Crystal & Symmetry & System & Functional & Remark & Result \\
\hline
In-Ga-O in the amorphous phase (In:Ga at. ratio 1:5) & - & O atom (of a hydroxyl; neighbours Ga at 1.88 Å (which has 5 O), Ga at 1.95 Å (6 O); H at 1.004 Å; 1.0 Å from the defect) at interstitial H (charge -1; as a hydroxyl; nearest metals Ga at 2.3 Å, Ga at 2.4 Å, In at 2.6 Å, Ga at 2.8 Å and Ga at 3.0 Å) & HSE06 ΔSCF on r²SCAN geometries & a learned potential made the glass; metals trap two of the electrons, and in HSE06 such forms are almost never as stable as charge +1; without the cell's charged background, about 0.2 eV higher per unit of positive charge & O 1s BE shift vs. mean O BE of the defect-free film 0.55 eV \\
gaseous hexamethyldisilazane (SiMe3(NHSiMe3)) & - & C atom (bonded to 3 H and Si; one of 6 alike), gas phase, single molecule & PBEsol ΔSCF on r²SCAN+rVV10 geometries & - & C 1s photoelectron peak position on a vacuum-referenced binding-energy scale calibrated with one experimental line 289.66 eV; C 1s chemical shift referenced to the carbon atom bonded to 4 H in the free CH₄ molecule -1.18 eV \\
SiO₂/GaN(11̄00) interface & - & N atom (bonded to 1 H at 1.02 Å and 3 Ga at 1.95 to 1.96 Å; 0.7 Å into the GaN from the interface) in a stack & HSE06 ΔSCF & atoms' shifts narrowly missed their lab check; one small model of the interface & N 1s chemical shift from the average binding energy in the bulk-like region of the GaN 1.04 eV \\
gas-phase dissociative electron attachment e⁻ + butyrolactone → C4H5O2 (SMILES O=C1[CH]CCO1) + H⁻ & - & parent molecule: γ-butyrolactone & B2GP-PLYP-D3(BJ)//ωB97X-D3(BJ) & not checked against measurements & 0 K thermochemical threshold energy 3.44 eV \\
CrOBr⁻ + Br dissociation channel of electron attachment to an isolated CrOBr₂ molecule & - & - & PBE0-D3(BJ)//ωB97X-D3(BJ) & not checked against measurements & 0 K thermochemical threshold energy 0.98 eV \\
OH on 4H-SiC(0001) terminated by one H atom per surface Si atom & - & molecularly adsorbed at 1.02 per nm² & rev-vdW-DF2//r²SCAN+rVV10 & not checked against measurements; a self-trapped state could be lower; the gap nearly closes, so it's sensitive to the cell and method; at best metastable, as a reacted form is lower in r2SCAN+rVV10 & adsorption energy (negative if bound) -0.66 eV \\
TiN(111) slab capped by a complete O plane in place of the next N plane, with one O–H bond per three capping O atoms & - & F atom (bonded to Hf) of intact adsorbed HfF4, adsorbate coverage of 1.08 per nm² & RPBE ΔSCF on r²SCAN+rVV10 geometries & its lab check passed, but had no case like this; an idealized termination; the hole is probably overscreened in this small cell; a charge-transfer final state, so the main line may lie higher & F 1s core-level binding energy relative to EF (calibrated against one experimental peak) 685.27 eV \\
dried amorphous SiO2, with strained, exposed Si and 1.4 free OH per nm² & - & C atom (bonded to 3 H and C) of intact adsorbed SiMe3(OEt), coverage 0.69 per nm² & HSE06 ΔSCF on r²SCAN+rVV10 geometries & not checked against measurements; one small patch, and a learned potential made the glass; the surface is metastable, as it has a lower form & core-level C 1s binding-energy shift (relative to C bonded to 3 H and C in gaseous SiMe3(OEt)) 0.55 eV \\
missing oxygen atom in amorphous Ga-Zn oxide with an Ga-to-Zn atomic ratio of 1:2 & - & N = 156 atoms, sample 2 & HSE06 + transition-state theory with r²SCAN prefactors & a learned potential made the glass; not checked against measurements; corrected for the glass's own relaxation & activation energy of diffusion for the defect in the +2 charge state, 100–400 °C 1.83 eV; log10 of the diffusion pre-exponential factor D0 in cm²/s, charge state +2, 100 to 400 °C -2.5 \\
LuNi4B & P6/mmm & - & DFT-r2SCAN & not checked against measurements & fraction of the Fermi surface area on open sheets 90 %; relative Fermi surface area of closed hole-like pockets 5 %; fraction of the total Fermi surface area in closed electron pockets 5 % \\
reaction Ta((CH3)3CN)(N(CH3)2)(NH)* → Ta((CH3)3CN)(N(CH3)2)* + NH* on N-terminated ε-TaN(10-11) & - & - & rev-vdW-DF2 & this method missed its lab check & transition-state energy relative to the adsorbed reactant 0.98 eV \\
Si(100)-(2×1):F with one F per dimer atom & - & etch step (*Ge)2(*SiF)SiF + HF(g) → (*Ge)(*SiF)SiF2 + *GeH (HF breaking the Si-Ge back bond; Ge in place of two of the site's Si neighbours), A_cell = 1.18 nm² & r²SCAN+rVV10 & its k-points omit Γ, so the gap may be too wide & vacuum-aligned HOMO level of the starting slab -6.71 eV; vacuum-aligned LUMO level of the starting slab -5.28 eV \\
gas-phase reaction Rh(Me-amd)(cod) + NH3 → Rh(NH2)(cod) + HMe-amd & - & Me-amd: N,N'-dimethylacetamidinato, cod: 1,5-cyclooctadiene & transition-state theory on ωB97M(2)//PBE0-D3(BJ) & not checked against measurements; the saddle lies below the separated products; the reactants first form a complex; the barrier from the reactants' complex may be much higher & log10 of the pseudo-first-order rate constant in s⁻¹ at 100 Pa of co-reactant and 200 °C -7.6; log10 of the pseudo-first-order rate constant in s⁻¹ at 100 Pa of co-reactant and 300 °C -4.6; log10 of the pseudo-first-order rate constant in s⁻¹ at 100 Pa of co-reactant and 400 °C -2.5 \\
amorphous InGaZnO₄ with 6.9 OH/nm² & - & reaction O-H* + O-Zr(C5H5)(NMe2)2* → (O)2Zr(C5H5)(NMe2)* + HNMe2 (later ligand exchange; following O-H* + ZrCp(NMe2)3 → O-Zr(C5H5)(NMe2)2* + HNMe2; the grafted Zr is bonded to two O of the surface), in-plane supercell area 1.16 nm² & RPBE//r²SCAN+rVV10 & not checked against measurements; may be largely strain; one patch of a glass that a learned potential made & energy of reaction to the separated products 0.61 eV; reaction energy to the adsorbed products, before desorption 0.76 eV; desorption energy of the gaseous product -0.15 eV \\
cleavage of chlorine from surface-bound Al(CH₃)₂Cl, with Al(CH₃)₂ and Cl both staying adsorbed, on θ-CuAl₂(001) terminated by aluminum & - & - & optB88-vdW//rev-vdW-DF2 & this method puts whole depositions too far uphill & energy change of the surface reaction, each species adsorbed on its own 0.38 eV \\
NH₂ on NiAl(110) with mixed Al/Ni termination & - & slab cell with a surface area of 0.94 nm² & rev-vdW-DF2 & not checked against measurements; the surface itself rearranges; at best metastable in rev-vdW-DF2; may be far too high, as forms that rebuild the surface were set aside & adlayer formation energy per adsorbate at 13.8/nm², with gaseous NH₃ and H₂ as reference states 0.07 eV \\